Computed values

LDA predicts that MnS (space group Fm-3m) has a lattice parameter along the a axis of 4.782 Å.
PBE predicts that K3TaSb2O9 (space group Cmmm) has a conduction-band effective mass of 0.22 mₑ.
r2SCAN predicts that neutral Ir_In (12-fold site) in In5IrLa (space group P4/mmm) (28-atom host supercell, chemical potentials taken from the elemental phases) (remark: doubtful: it includes the strain energy of another functional's geometry) has an energy of formation of 1.15 eV.
rVV10 predicts that the (101) surface of rutile-type SiO2 (slab thickness = 9.0 Å) has an ionization potential (IP) of 7.18 eV. Experiment gives SiO2 (amorphous) an ionisation energy of 9.4 eV.
rigid-ion Morse (force field) gives Ti3ZrO8 (space group Cmmm) an atomic volume of 11.0 A^3/atom.
PBE gives BaPb2Ti3O9 (space group P3m1) a reciprocal of the direction-averaged inverse hole effective mass of 1.712 mₑ and a maximum zone-centre phonon frequency ω_max of the modelled cell of 766.2 cm^-1.
PBE+D3(BJ) predicts that GaAlP2 (space group Cm) (remark: doubtful: it includes the strain energy of another functional's geometry) has a formation enthalpy of -0.49 eV atom⁻¹.
PBEsol predicts that Sb_Nb in W2NbTaC4 (space group P3m1) (on 1 of 4 sublattice sites) has a lattice parameter along the a axis of 3.094 Å, a c lattice constant of 10.59 Å, an average nearest-neighbor distance at the 6-coordinate dopant site of 2.308 Å and a change in average atomic volume of 1.541 %.
PBEsol gives Cs4Ba3Na5 (space group Amm2) a DOS within ~0.4 eV of EF of 0.916 states/eV per atom and a ΔE_mix vs. P63/mmc CsBa2 and P63/mmc CsNa2 of 27.77 meV atom⁻¹.
PBE+D3(BJ) gives the (11-20) surface of In2NP (space group P3m1) (slab thickness = 5.7 Å) a calculated smallest direct gap of 0.739 eV.
optB88-vdW predicts that neutral V_Pt (site 1 of 2) in NiPt2Co (space group P2/m) (supercell of 32 atoms) has a DOS within ~0.4 eV of EF of 1.384 states/eV per atom, a spin polarization near the Fermi level of -44.33 %, a net magnetic moment of the simulation cell (spin only) of 25.36 Bohr magnetons and a maximum atom-resolved spin moment of 1.860 Bohr magnetons.
PBE gives neutral V_Cd (site 3 of 4) in Cd4SSe2Te (space group Pm) (32-atom host supercell, chemical potentials taken from the elemental phases) an energy of formation of 2.94 eV.
r2SCAN gives a (110)-oriented film of W (~9 Å thick) a work function of 4.88 eV.
vdW-DF predicts that neutral Fe_Pd in Ni2PdCoFe4 (space group Amm2) (supercell of 32 atoms) has a DOS within ~0.4 eV of EF of 1.020 states/eV per atom, a spin polarization near the Fermi level of -53.82 %, a net magnetic moment of the simulation cell (spin only) of 56.46 Bohr magnetons and a maximum atom-resolved spin moment of 2.700 Bohr magnetons.
PBE predicts that the (100) surface of Ni2Co2Fe (space group C2/m) (slab thickness = 14.2 Å) (remark: doubtful: it includes the strain energy of another functional's geometry) has a surface energy γ of 2.84 J m-2.
rev-vdW-DF2 gives MoTiS2Te2 (space group P3m1) a DOS within ~0.4 eV of EF of 0.477 states/eV per atom.
TPSS gives Al4BiLa3O12 (space group Im-3m) a conduction-band effective mass of 1.08 mₑ.
MACE-MPA-0 (machine-learned potential) gives PdFe (space group P-6m2) a bulk elastic modulus of 166 GPa.
LDA gives a 2D slab of MoWTe4 (space group Cm) (1 ML) (remark: doubtful: it includes the strain energy of another functional's geometry) a formation enthalpy of -0.13 eV atom⁻¹.
PBEsol gives the (0001) surface of alpha-Ga2O3 (space group R-3c) (slab thickness = 6.7 Å) an ionization potential (IP) of 7.22 eV.
r2SCAN predicts that C_N (next to 6 Sc) in Sc4YN5 (space group C2/m) (on 1 of 15 sublattice sites) (remark: doubtful: the moment doesn't fit the electron count, so bands are partly filled on this k-mesh) has a net magnetic moment of the simulation cell (spin only) of 0.629 Bohr magnetons and a maximum atom-resolved spin moment of 0.154 Bohr magnetons.
LDA predicts that Al2PAs (space group R3m) has a ⟨ε∞⟩ of 8.946, a polarization-averaged long-wavelength refractive index of 2.991 and a birefringence Δn (ne − no) of -0.002.
r2SCAN predicts that a (001)-oriented film of Cu6Ni (approx. thickness: 8 Å, orientation: {311} (parent cubic basis)) has a DOS within ~0.2 eV of EF of 0.407 states/eV per atom.
HSE06@PBE gives the (11-20) surface of BiTlSeTe (space group R3m) (slab thickness = 6.6 Å) a calculated smallest direct gap of 0.754 eV.
PBE+D3(BJ) predicts that Cd2TeSe (space group P-4m2) (remark: doubtful: it includes the strain energy of another functional's geometry) has a ΔE_mix vs. F-43m CdTe and F-43m CdSe of 12.54 meV atom⁻¹.
r2SCAN predicts that neutral N_i in Ge5SiN8 (space group I-4) (supercell of 28 atoms) has a calculated maximum gap around the Fermi energy of 0.841 eV and a calculated gap between the highest occupied and lowest unoccupied levels of 0.841 eV.
PBEsol gives a sheet of HfTiV2O8 an average nearest-neighbor distance of 1.960 Å, a separation of the outermost nuclei along the surface normal of 1.950 Å, a lattice parameter along the a axis of 6.015 Å, a unit cell dimension b of 10.38 Å, a mean Ti–neighbor distance (6 nearest neighbors) of 1.975 Å and a mean Hf–neighbor distance (6 nearest neighbors) of 2.062 Å.
rev-vdW-DF2 predicts that P_S (next to 3 Ta) in TaMoS2Se2 (space group P3m1) (on 1 of 8 sublattice sites) (remark: doubtful: it includes the strain energy of another functional's geometry) has a ΔE_sub of 1.98 eV.
PBEsol predicts that a neutral Ge vacancy in SnGe3Si2N8 (space group R3m) (28-atom cell, from the pure elements) has an energy of formation of 7.43 eV.
PBEsol predicts that YInAl4N6 (space group Cm) has a conduction-band effective mass of 0.28 mₑ.
PET-OMat-S (machine-learned potential) gives Ni2Pt2Si3Ge (space group I4mm) a formation enthalpy of -0.42 eV atom⁻¹.
LDA gives Zn5Mg3O8 (space group Amm2) a calculated maximum gap around the Fermi energy of 1.488 eV and a calculated gap between the highest occupied and lowest unoccupied levels of 1.488 eV.